DFT results

| Crystal | Symmetry | Theory | Energy relative to the composition-weighted average of In3GaPAs3 and Al3GaPAs3 in their Pm forms [meV/atom] |
|---|---|---|---|
| Al1 As3 Ga1 In2 P1 | Pm | GGA-PBEsol | 5.278 |